Within DFT-r2SCAN, MoCr₄Pt [F-43m, No. 216] is found to have a L* value of 84, an a* (CIELAB colour) of 0.00, a b* value of 0.00 and a CIE 1976 a,b chroma of 0.00.

SrPt₃As [I4mm, No. 107] was studied in DFT-r2SCAN, where its L* value equals 75, its a* (CIELAB colour) equals 4, its b* value equals -2 and its CIE 1976 a,b chroma equals 4.

Within DFT-r2SCAN, La3Cu3Ga [Cmcm] is found to have a L* value of 83, an a* (CIELAB colour) of -3, a b* value of 7 and a CIE 1976 a,b chroma of 8.

YRuCuSi₂ [I-4m2, No. 119] was studied in DFT-r2SCAN, where its L* value equals 76, its a* (CIELAB colour) equals 0.00, its b* value equals 9 and its CIE 1976 a,b chroma equals 9.

Within DFT-r2SCAN, GdIn₃ [Pm-3m, No. 221] is found to have a L* value of 87, an a* (CIELAB colour) of 1, a b* value of 3 and a CIE 1976 a,b chroma of 3.

Within DFT-r2SCAN, Sc₆MgSn [P4/mmm, No. 123] is found to have a L* value of 75, an a* (CIELAB colour) of 4, a b* value of 7 and a CIE 1976 a,b chroma of 8.

YMgZn₄ [F-43m, No. 216] was studied in DFT-r2SCAN, where its L* value equals 89, its a* (CIELAB colour) equals 1, its b* value equals -1 and its CIE 1976 a,b chroma equals 2.

Within DFT-r2SCAN, SrAgP [P-6m2, No. 187] is found to have a L* value of 70, an a* (CIELAB colour) of -3, a b* value of -6 and a CIE 1976 a,b chroma of 6.

Within DFT-r2SCAN, SrPd₂Ge [Pmmn, No. 59] is found to have a L* value of 80, an a* (CIELAB colour) of -3, a b* value of 13 and a CIE 1976 a,b chroma of 13.

Within DFT-r2SCAN, NbCoRhCu [F-43m, No. 216] is found to have a L* value of 79, an a* (CIELAB colour) of 4, a b* value of -3 and a CIE 1976 a,b chroma of 5.

Ba3Ag2Ga9 [Immm] was studied in DFT-r2SCAN, where its L* value equals 82, its a* (CIELAB colour) equals -1, its b* value equals 1 and its CIE 1976 a,b chroma equals 1.

CrPdAs [P-62m, No. 189] was studied in DFT-r2SCAN, where its L* value equals 76, its a* (CIELAB colour) equals -2, its b* value equals -1 and its CIE 1976 a,b chroma equals 2.

Within DFT-r2SCAN, La₂RhPd₃Sn₄ [P-4m2, No. 115] is found to have a L* value of 77, an a* (CIELAB colour) of -1, a b* value of 16 and a CIE 1976 a,b chroma of 16.

Sc2GeN [R-3m] was studied in DFT-r2SCAN, where its L* value equals 78, its a* (CIELAB colour) equals -1, its b* value equals 1 and its CIE 1976 a,b chroma equals 1.

YbZn₂Sb₂ [P-3m1, No. 164] was studied in r2SCAN+rVV10, where its L* value equals 71, its a* (CIELAB colour) equals -2, its b* value equals -5 and its CIE 1976 a,b chroma equals 5.

Within DFT-r2SCAN, Cu₅Sn₂S₇ [C2, No. 5] is found to have a L* value of 57, an a* (CIELAB colour) of -1, a b* value of 7 and a CIE 1976 a,b chroma of 7.

Within DFT-r2SCAN, Sc6C2NS2 [C2/m] is found to have a L* value of 66, an a* (CIELAB colour) of -5, a b* value of 4 and a CIE 1976 a,b chroma of 6.

Within DFT-r2SCAN, YRu₄Sn₆ [I-42m, No. 121] is found to have a L* value of 73, an a* (CIELAB colour) of -2, a b* value of -4 and a CIE 1976 a,b chroma of 4.

YPtAuGa₂ [P4/nmm, No. 129] was studied in DFT-r2SCAN, where its L* value equals 80, its a* (CIELAB colour) equals 2, its b* value equals 11 and its CIE 1976 a,b chroma equals 11.

Within DFT-r2SCAN, Sr2Pd4CuP3 [P-4m2] is found to have a L* value of 75, an a* (CIELAB colour) of -2, a b* value of 6 and a CIE 1976 a,b chroma of 7.

Within DFT-r2SCAN, Sr₂Au₄Zn₃Bi [P-4m2, No. 115] is found to have a L* value of 87, an a* (CIELAB colour) of -1, a b* value of 1 and a CIE 1976 a,b chroma of 2.

Within DFT-r2SCAN, Zn4Ga4Al [I4/mmm] is found to have a L* value of 95, an a* (CIELAB colour) of -1, a b* value of -2 and a CIE 1976 a,b chroma of 2.

Within DFT-r2SCAN, ScInSn [P2₁/c, No. 14] is found to have a L* value of 83, an a* (CIELAB colour) of 0.00, a b* value of 1 and a CIE 1976 a,b chroma of 1.

Pt2BiTe [P-3m1] was studied in r2SCAN+rVV10, where its L* value equals 84, its a* (CIELAB colour) equals 1, its b* value equals 7 and its CIE 1976 a,b chroma equals 8.

Sr₃Pd₄Sn₄ [C2/m, No. 12] was studied in DFT-r2SCAN, where its L* value equals 78, its a* (CIELAB colour) equals 2, its b* value equals 8 and its CIE 1976 a,b chroma equals 8.

Ba₂ScO₄ [I4/mmm, No. 139] was studied in DFT-r2SCAN, where its L* value equals 35, its a* (CIELAB colour) equals 35, its b* value equals 10 and its CIE 1976 a,b chroma equals 36.

La2Cu3InAl4 [P-4m2] was studied in DFT-r2SCAN, where its L* value equals 78, its a* (CIELAB colour) equals 0.00, its b* value equals -2 and its CIE 1976 a,b chroma equals 2.

YAgSn [P6₃mc, No. 186] was studied in DFT-r2SCAN, where its L* value equals 79, its a* (CIELAB colour) equals 0.00, its b* value equals 8 and its CIE 1976 a,b chroma equals 8.

Within DFT-r2SCAN, Ca₂Cu₅Zn₅ [Pmmm, No. 47] is found to have a L* value of 91, an a* (CIELAB colour) of -4, a b* value of 19 and a CIE 1976 a,b chroma of 20.

La₂GaSn [Amm2, No. 38] was studied in DFT-r2SCAN, where its L* value equals 75, its a* (CIELAB colour) equals -1, its b* value equals -1 and its CIE 1976 a,b chroma equals 1.

Pd₂PtAl₂ [Cmc2₁, No. 36] was studied in DFT-r2SCAN, where its L* value equals 79, its a* (CIELAB colour) equals 2, its b* value equals 4 and its CIE 1976 a,b chroma equals 5.

ScNi₂RhB [P4/mmm, No. 123] was studied in DFT-r2SCAN, where its L* value equals 78, its a* (CIELAB colour) equals 3, its b* value equals 6 and its CIE 1976 a,b chroma equals 6.